Formula; Case; Functional; Remark; Barrier to hop into a neighbouring Zr vacancy [eV]
La_Zr substitutional defect in amorphous Zr₄₁Si₁₁N₄₈; site-averaged; DFT-r2SCAN; "not checked against measurements; a learned potential made the glass; sites were chosen for an easy hop of the host's atom"; 1.28
Sn_Zr substitutional defect in amorphous Zr₄₁Si₁₁N₄₈; site-averaged; PBEsol on r2SCAN geometries; "not checked against measurements; a learned potential made the glass; some hops end in hardly any well; sites were chosen for an easy hop of the host's atom"; 0.96
Si on Zr's site in amorphous Ni50Zr50; mean over sites; RPBE on r2SCAN geometries; "not checked against measurements; a learned potential made the glass; only 1 site gave a value; sites were chosen for an easy hop of the host's atom"; 0.40
B_Zr substitutional defect in amorphous Ni₅₀Zr₅₀; site-averaged; DFT-r2SCAN; "not checked against measurements; a learned potential made the glass; only 1 site gave a value; sites were chosen for an easy hop of the host's atom"; 0.91